DFT results

Pm-3m SrHg(110) on Cmcm Al2TiO5(010) / r2SCAN+rVV10 / shortest interatomic distance across the interface: 2.53 Å / interface dipole Δ: -1.85 eV
arsenic telluride (100) on dicalcium aluminate (110) / r2SCAN+rVV10 with HSE06 band edges / valence band lineup (film measured from the substrate): 0.18 eV / conduction band lineup (film measured from the substrate): -4.44 eV
hafnium silicate/crystalline Ti₃W interface, with 2 interfacial O atoms per nm² / r2SCAN with HSE06 band edges (remark: a learned potential made the glass; doubtful) / p-type Schottky barrier height: 4.779 eV
Si₀.₅Ge₀.₅/Si(001) heterojunction with Te on an interfacial Ge or Si site, 1.69×10¹⁴ cm⁻² / hybrid DFT (HSE06) (remark: the alloy is an ordered stand-in) / relative energy when substituting for Si in the bulk-like region of Si (main interface site = 0): 0.04 eV / E(Si site, 3rd atomic layer of Si) − E(main interface site): 0.00 eV / energy difference ΔE (substitutional site in the 2nd Si atomic plane minus main interfacial site): 0.01 eV / energy change on moving the impurity from the main interface site to the Si site in the bulk of Si₀.₅Ge₀.₅: 0.07 eV
dititanium carbide (100)/barium indate (100) / r2SCAN+rVV10 with HSE06 band edges (remark: this method failed a lab check: a barrier's change between two metals on one substrate) / n-type Schottky barrier height: -0.65 eV / p-type Schottky barrier height: 2.83 eV
copper germanium sulfide (010) on magnesium oxide (100) / r2SCAN+rVV10 with HSE06 band edges / valence band lineup (film measured from the substrate): 2.07 eV / conduction band lineup (film measured from the substrate): -3.39 eV
hafnium oxide/BeNb interface / DFT (r2SCAN) (remark: a learned potential made the glass) / work function Φ of the detached electrode: 3.905 eV / W_sep (unrelaxed): 3.162 J m-2
AlInAs₂ (100) [zincblende (110)] with a PdCoO₂ (011̄2) overlayer / r2SCAN+rVV10 / shortest interatomic distance across the interface: 1.82 Å / interface dipole Δ: 0.60 eV
zirconia/Ta₃Ag interface / DFT (r2SCAN) (remark: a learned potential made the glass) / work function Φ of the detached electrode: 3.929 eV / W_sep (unrelaxed): 2.003 J m-2
crystalline Ti3MoN4 on amorphous Al2O3 / DFT (r2SCAN) (remark: a learned potential made the glass; this method failed its lab check) / effective work function of the metal on the dielectric: 3.516 eV
gallium antimonide (110) covered by thallium / DFT (r2SCAN) / interfacial energy: 0.50 J m-2
R-3 SbI3(10-11) on P2/c YTaO4(010) / r2SCAN+rVV10 / work of separation per unit area: 0.27 J m-2 / shortest interatomic distance across the interface: 2.90 Å / interface dipole Δ: -0.34 eV